Simulation summary

compound, symmetry, system, theory, remark, result
Cu₆Ag, #71, "(110) surface plane, 4.2 Å film", DFT (LDA), doubtful, density of states within about 0.2 eV of the Fermi energy 0.351 states/eV per atom
Ga₄CoCa, #11, -, DFT-HSE06, -, density of states within about 0.4 eV of the Fermi energy 0.383 states/eV per atom
SnAu₂Ti, #123, "neutral tin monovacancy, 32-atom cell", DFT-r2SCAN, -, density of states within about 0.4 eV of the Fermi energy 0.791 states/eV per atom
CuPt₄Y₂Ge₃, #115, "neutral platinum monovacancy (site 2 of 3), 30-atom cell", SG4, -, density of states within about 0.4 eV of the Fermi energy 0.540 states/eV per atom